Calculated properties

With DFT (r2SCAN), we obtain for trigonal Y₂CF₂ (112̄0) in P3̄m1 (7.3 Å thick layer) a theoretical band gap of 1.4 eV. With hybrid DFT (HSE06), we obtain for orthorhombic barium cobalt oxide BaCoO₃ (010) in Cmcm (9.6 Å thick layer) a theoretical band gap of 2.3 eV. Calculations on CaYRhGa in Amm2 with DFT (r2SCAN) yield a theoretical band gap of 0.0 eV. With PBEsol0, we obtain for tetragonal KHI₂ in I4/mcm a theoretical band gap of 5.4 eV. With DFT (r2SCAN), we obtain for the (110) surface of CeCu2In in Fm-3m (7.0 Å film) a theoretical band gap of 0.0 eV. As measured, bulk CeCu2In (cubic Heusler type, Fm-3m) has a band gap of 0 eV (a metal, no gap). Calculations on a sheet of monoclinic Mo₄ReS₈Se₂ in Cm (1L) with rVV10 yield a theoretical band gap of 0.0 eV. Calculations on a sheet of monoclinic cobalt aluminum chloride CoAlCl₆ in C2 (3L) with HLE17 yield a theoretical band gap of 1.8 eV. With HISS+SOC, we obtain for BaTlAs in P3m1 a theoretical band gap of 1.1 eV. With r2SCAN+SOC, we obtain for rhombohedral intermetallic PtAu₈Ag₆ (0001) in R3̄ (11.6 Å thick layer) a theoretical band gap of 0.0 eV. With r2SCAN+SOC, we obtain for trigonal barium lanthanum aluminum germanide BaLaAl₂Ge₂ (112̄0) in P3̄m1 (6.4 Å thick layer) a theoretical band gap of 0.0 eV. With hybrid DFT (HSE06), we obtain for rock-salt GaN (110) in Fm3̄m (7.5 Å thick layer) a theoretical band gap of 0.2 eV. In experiments on bulk GaN (2H, P63mc), the band gap is 3.4 eV. Calculations on tetragonal intermetallic Sc₂RuZn₂ in I4/mmm with hybrid DFT (HSE06) yield a theoretical band gap of 0.0 eV. Calculations on tetragonal hafnium chromium nitride HfCrN in P4/nmm with DFT-PBEsol yield a theoretical band gap of 0.0 eV. With r2SCAN+D3(BJ), we obtain for the (110) surface of Bi2Ti2O7 in C2/m (5.6 Å film) a theoretical band gap of 2.8 eV. Experimentally, bulk Bi2Ti2O7 (Fd-3m) has a band gap of 3.0 eV. With DFT (r2SCAN), we obtain for orthorhombic intermetallic Ir₃RhSn₂ in Pmn2₁ a theoretical band gap of 0.0 eV. With WC, we obtain for monoclinic LiCu₂TaSe₃S in Cm a theoretical band gap of 1.6 eV.